Simulation summary

When FeBeSi [Fdd2, no. 43] is calculated with r2SCAN meta-GGA, the distance between the nearest iron and beryllium atoms is 2.27 Å and the distance between the nearest beryllium and silicon atoms is 2.29 Å. When Cm<sub>3</sub>Ta<sub>2</sub>N<sub>6</sub> [I4/mmm, no. 139] is calculated with r2SCAN meta-GGA, the distance between the nearest tantalum and nitrogen atoms is 1.94 Å and the minimum Cm–N interatomic distance is 2.32 Å. When UTa<sub>2</sub>O<sub>8</sub> [C2/m, no. 12] is calculated with r2SCAN meta-GGA, the distance between the nearest uranium and oxygen atoms is 1.84 Å and the distance between the nearest tantalum and oxygen atoms is 1.89 Å. When Hf2Mn [C2/m] is calculated with r2SCAN meta-GGA, the shortest Mn–Mn bond length is 2.72 Å and the distance between the nearest hafnium and manganese atoms is 2.81 Å. We ran r2SCAN meta-GGA on FeV<sub>2</sub>Se<sub>4</sub> [C2/m, no. 12] and found that its distance between the nearest vanadium and selenium atoms is 2.48 Å and its distance between the nearest iron and selenium atoms is 2.56 Å. We ran r²SCAN+rVV10 on Li<sub>2</sub>Ba<sub>3</sub>I<sub>8</sub> [C2/m, no. 12] and found that its distance between the nearest lithium and iodine atoms is 2.78 Å and its distance between the nearest barium and iodine atoms is 3.41 Å. When Ti2Pt9Ga [P4/mmm] is calculated with r2SCAN meta-GGA, the distance between the nearest titanium and platinum atoms is 2.71 Å, the shortest Pt–Pt bond length is 2.75 Å and the distance between the nearest platinum and gallium atoms is 2.77 Å. We ran r2SCAN meta-GGA on ZrRhAs [F-43m, no. 216] and found that its distance between the nearest rhodium and arsenic atoms is 2.63 Å and its distance between the nearest zirconium and rhodium atoms is 2.63 Å. When GdAuSn [P63mc] is calculated with r2SCAN meta-GGA, the distance between the nearest gold and tin atoms is 2.82 Å and the distance between the nearest gadolinium and gold atoms is 3.02 Å. We ran r2SCAN meta-GGA on Mg<sub>2</sub>Ag<sub>5</sub>Ga<sub>4</sub> [P-1, no. 2] and found that its shortest Ga–Ga bond length is 2.57 Å, its distance between the nearest silver and gallium atoms is 2.59 Å and its distance between the nearest magnesium and silver atoms is 2.78 Å. We ran r2SCAN meta-GGA on MoNiP<sub>2</sub> [Pnma, no. 62] and found that its distance between the nearest nickel and phosphorus atoms is 2.24 Å and its distance between the nearest molybdenum and phosphorus atoms is 2.46 Å. We ran r2SCAN meta-GGA on SnGe<sub>2</sub>Si [I-42d, no. 122] and found that its distance between the nearest germanium and silicon atoms is 2.41 Å and its distance between the nearest tin and germanium atoms is 2.64 Å. We ran r2SCAN meta-GGA on HfTaCAs [P-3m1, no. 164] and found that its distance between the nearest tantalum and carbon atoms is 2.24 Å, its distance between the nearest hafnium and carbon atoms is 2.30 Å and its distance between the nearest tantalum and arsenic atoms is 2.65 Å. When C<sub>13</sub>H<sub>17</sub>NO<sub>4</sub> [P-1, no. 2] is calculated with r²SCAN+rVV10, the distance between the nearest hydrogen and oxygen atoms is 1.01 Å, the distance between the nearest hydrogen and nitrogen atoms is 1.02 Å, the distance between the nearest carbon and hydrogen atoms is 1.08 Å, the distance between the nearest carbon and oxygen atoms is 1.23 Å and the shortest C–C bond length is 1.39 Å. When Ag3(NO3)2(N3) [Cmc21] is calculated with r2SCAN meta-GGA, the shortest N–N bond length is 1.18 Å, the distance between the nearest nitrogen and oxygen atoms is 1.24 Å, the distance between the nearest silver and nitrogen atoms is 2.23 Å and the distance between the nearest silver and oxygen atoms is 2.33 Å. When Ni<sub>5</sub>Si<sub>2</sub> [Cccm, no. 66] is calculated with r2SCAN meta-GGA, the distance between the nearest nickel and silicon atoms is 2.25 Å.